With HSE06+D3(BJ), we obtain for SbGaS2Se (Cmc21) an onset energy of strong light absorption (abs. coeff. 10/μm) of 2.787 eV, a R at 589 nm of 27.25 %, a refractive index at 589 nm of 3.184, an extinction coefficient at 589 nm of 0.000, a refractive index at 193 nm of 1.763 and an extinction coefficient at 193 nm of 2.080. With DFT (PBEsol), we obtain for CaSn2S3 (P-3m1) (pressurized to 3 GPa) an onset energy of strong light absorption (abs. coeff. 10/μm) of 1.716 eV, a R at 589 nm of 42.40 %, a refractive index at 589 nm of 4.561, an extinction coefficient at 589 nm of 0.866, a refractive index at 193 nm of 1.075 and an extinction coefficient at 193 nm of 2.021.